DFT results

bare W(110) slab, HfCl4 adsorbed on a full inhibitor layer of 1-octanethiol (bound by OctSH → C8H17S* + ½ H2; 6.1 per nm²), less one molecule per cell,, lateral cell area 1.48 nm², under 10 Pa of gas by transition-state theory on rev-vdW-DF2//r2SCAN+rVV10 (remark: not checked against measurements; with estimated vibrations) -> log10 θ_eq of the intact molecule at 250 °C, neglecting reactions -11.3
amorphous HfO₂ film surface with an areal OH density of 6.7/nm², reaction O-H* + Hf(NMe2)4 → O-Hf(NMe2)3* + HNMe2 (Hf(NMe2)4 = tetrakis(dimethylamido)hafnium) at a full inhibitor layer of butanoic acid (bound by nPrCOOH + OH* → C4H7O2* + H2O; 5.0 per nm²), less one molecule per cell,, 1.19 nm² surface unit cell by r2SCAN+rVV10 (remark: not checked against measurements; a surface atom is drawn up, over an unknown barrier; an unconfirmed saddle; one patch of a glass that a learned potential made; the top may be a constrained point on the way into the layer) -> apparent activation energy relative to the separated reactants 0.42 eV, activation energy E_a referenced to the adsorbed state 1.28 eV, inhibitor-induced shift in transition-state energy (inhibited minus uninhibited surface, each at its best site) 2.48 eV